Task: estimate the a dielectric-dependent hybrid+SOC result for the KTaO3–BiScO3 heterointerface (substrate: KNbO3(001)).
Answer: hole barrier from the first layer into the second -0.778 eV, calculated first layer's gap 3.755 eV and calculated second layer's gap 3.518 eV

Task: estimate the r2SCAN+rVV10 result for P63mc AlN(0001)A on P-3m1 SnS2(0001).
Answer: work of separation 1.36 J/m², shortest distance across 1.66 Å and interface dipole -0.77 eV

Q: What does r2SCAN with hybrid band edges give for the 4H-SiC–Mg0.6Si0.4O1.02N0.25 interface (remark: a learned potential made the glass)?
A: The hole barrier is 1.325 eV.

Task: estimate the r2SCAN with HSE06 band edges result for the interface between W and InP(001) (remark: this method failed a lab check: a barrier's change between two contacts on one III–V crystal; this method failed a lab check: a barrier's change between two nitrides or other such compounds on Si or Ge).
Answer: electron barrier 0.26 eV and hole barrier 1.08 eV

Task: estimate the r2SCAN meta-GGA result for the interface between LaPt5 and AlGaN2(000-1).
Answer: interface energy 1.28 J/m²

Task: estimate the r2SCAN with HSE06 band edges result for the ZrO2/crystalline Hf3W interface, with 2 interfacial O atoms per nm² (remark: a learned potential made the glass; doubtful).
Answer: hole barrier 4.324 eV

Q: What does dielectric-dependent PBE0 give for the Si–Sr0.6Hf0.4O1.4 interface (remark: a learned potential made the glass; this method failed its lab check)?
A: The calculated insulator gap is 5.570 eV.

Task: estimate the r2SCAN+rVV10 result for trigonal Ca(OH)2(0001)/1L-MoTe2 (remark: this method missed its lab check).
Answer: static permittivity of the film along the normal 4.30